Computed values

When the (001) surface of V2ZnCuO7 (C2, No. 5) (top layer Zn, then O, from the bulk band edges) is calculated with r²SCAN, the ionization potential is 6.4 eV.

When chlorine substituting for oxygen (Cl_O) in AgVO3·H2O (Pnma, No. 62) (4c site (0.2, 0.25, 0.23), most favorable growth conditions for this defect) is calculated with r2SCAN+rVV10 with HSE06 band edges (remark: further charges may be stable), the formation energy with Fermi level in mid gap is 1.05 eV.

We ran r²SCAN on the (101) surface of Ca10Si6F (I-42m) (ending in Ca over Si, Ca and Si) and found that its work function is 2.9 eV.

We ran r²SCAN on the (001) surface of MgLaCa (P4/nmm, No. 129) (top layer Ca, then Mg) and found that its outer atoms move out from slab middle (Ca) is 0.07 Å.